Simulation summary

Q: What does transition-state theory on r²SCAN+rVV10 give for the reaction O-H* + RuO4 → O-RuO3(OH)* at a full inhibitor layer of methanesulfonic acid (bound by MeSO3H + OH* → CH3SO3* + H2O; 3.4 per nm²), less one molecule per cell, on amorphous SiO2 with 4.1 OH per nm² (1.45 nm² cell, gas at 10 Pa) (remark: not checked against measurements; one patch of a glass that a learned potential made; the slab has a lower form; with estimated vibrations)?
A: The log10 of the prefactor of the reaction from the adsorbed state in s⁻¹ (250 °C) is 11.2 and the log10 of the rate constant of the reaction from the adsorbed state in s⁻¹ (250 °C) is -1.5.

Q: What does transition-state theory on r²SCAN+rVV10 give for the reaction Si(OH)(OtBu)3 → Si(OtBu)3* + OH* (Si(OH)(OtBu)3 = tris(tert-butoxy)(hydroxy)silane) on bare Mo(110) (1.12 nm² cell, gas at 10 Pa) (remark: this method missed its lab check on sticking probabilities; crowded by its periodic images; the adsorbed molecule has a nearly broken bond)?
A: The log10 of the prefactor of the reaction from the adsorbed state in s⁻¹ (250 °C) is 13.0 and the log10 of the rate constant of the reaction from the adsorbed state in s⁻¹ (250 °C) is 12.6.

Task: estimate the transition-state theory on r²SCAN+rVV10 result for the reaction HfCp(OMe)3 → Hf(C5H5)(OMe)2* + OMe* (HfCp(OMe)3 = (cyclopentadienyl)trimethoxohafnium) at a full inhibitor layer of acetylacetone (enol) (bound by Hacac → C5H7O2* + ½ H2; 2.7 per nm²) on clean tungsten (110) surface (lateral cell area 1.48 nm², under 10 Pa of gas) (remark: not checked against measurements; with estimated vibrations).
Answer: log10 of the prefactor of the reaction from the adsorbed state in s⁻¹ (250 °C) 8.2 and log10 of the rate constant of the reaction from the adsorbed state in s⁻¹ (250 °C) -14.1

Q: What does transition-state theory on r²SCAN+rVV10 give for the reaction SiH3Me → SiH2Me* + H* (SiH3Me = methylsilane) on a-HfO₂ with a surface OH coverage of 6.7 per nm² (lateral cell area 1.19 nm², under 10 Pa of gas) (remark: this method missed its lab check on sticking probabilities; one patch of a glass that a learned potential made; with estimated vibrations)?
A: The log10 of the prefactor of the reaction from the adsorbed state in s⁻¹ (250 °C) is 11.0 and the log10 of the rate constant of the reaction from the adsorbed state in s⁻¹ (250 °C) is 3.8.

Q: What does transition-state theory on r²SCAN+rVV10 give for the reaction Ru(PhEt)(Et-chd) → Ru(PhEt)* + Et-chd* (Ru(PhEt)(Et-chd) = (1-ethyl-1,4-cyclohexadiene)(ethylbenzene)ruthenium) at a full inhibitor layer of ethanol (bound by EtOH → C2H5O* + ½ H2; 5.7 per nm²) on clean ruthenium (0001) surface (lateral cell area 1.57 nm², under 10 Pa of gas) (remark: not checked against measurements; from a constrained structure, not a true saddle; the inhibitors move aside, over an unknown barrier; with estimated vibrations)?
A: The log10 of the prefactor of the reaction from the adsorbed state in s⁻¹ (250 °C) is 15.0 and the log10 of the rate constant of the reaction from the adsorbed state in s⁻¹ (250 °C) is -31.8.

Q: What does transition-state theory on r²SCAN+rVV10 give for the reaction [CH3O3S]* + MoO2Cl2 → Cl* + [CH3O3S]MoO2Cl at a full inhibitor layer of methanesulfonic acid (bound by MeSO3H + NH2* → CH3SO3* + NH3; 3.4 per nm²) on a-Si₃N₄ with 4.3 NH₂/nm² and 4.3 NH/nm² (lateral cell area 1.16 nm², under 10 Pa of gas) (remark: not checked against measurements; from a constrained structure, not a true saddle; its edge-sharing tetrahedra may be unusually reactive; one patch of a glass that a learned potential made; the slab has a lower form; with estimated vibrations)?
A: The log10 of the prefactor of the reaction from the adsorbed state in s⁻¹ (400 °C) is 13.2 and the log10 of the rate constant of the reaction from the adsorbed state in s⁻¹ (400 °C) is -5.4.

Task: estimate the transition-state theory on r²SCAN+rVV10 result for the reaction Hf(NMe2)4 → C8H23HfN4* + H* (by C-H scission; Hf(NMe2)4 = tetrakis(dimethylamido)hafnium) at a full inhibitor layer of butylamine (bound by BuNH2 → C4H10N* + ½ H2; 6.1 per nm²), less one molecule per cell, on clean copper (111) surface (lateral cell area 1.48 nm², under 10 Pa of gas) (remark: not checked against measurements; with estimated vibrations).
Answer: log10 of the prefactor of the reaction from the adsorbed state in s⁻¹ (250 °C) 9.9 and log10 of the rate constant of the reaction from the adsorbed state in s⁻¹ (250 °C) -15.1

Q: What does transition-state theory on r²SCAN+rVV10 give for the reaction O-H* + MoOCl4 → O-MoOCl3* + HCl at a full inhibitor layer of butylphosphonic acid (bound by BuPO3H2 + OH* → PC4H10O3* + H2O; 5.4 per nm²), less one molecule per cell, on amorphous Al2O3 with 7.2 OH per nm² (1.11 nm² cell, gas at 10 Pa) (remark: not checked against measurements; from a constrained structure, not a true saddle; one patch of a glass that a learned potential made; the reference layer relaxed to a lower form; the slab has a lower form; the true top may be higher; with estimated vibrations)?
A: The log10 of the prefactor of the reaction from the adsorbed state in s⁻¹ (400 °C) is 12.3 and the log10 of the rate constant of the reaction from the adsorbed state in s⁻¹ (400 °C) is -0.3.